Simulation summary

When the (110) facet of Cr2In (I4/mmm) (slab thickness = 8.5 Å) is calculated with LDA, the work function is 4.87 eV.
When the (110) facet of Ni2CuAl (Pmm2) (slab thickness = 8.3 Å) is calculated with PBE, the work function is 4.75 eV.
We ran rVV10 on a sheet of HfZrSe2Te2 (P2/m) (2 layers) and found that its work function is 5.09 eV.
When the (100) surface of Cu2As (P4/nmm) (9.6 Å film) is calculated with PBE, the work function is 4.77 eV.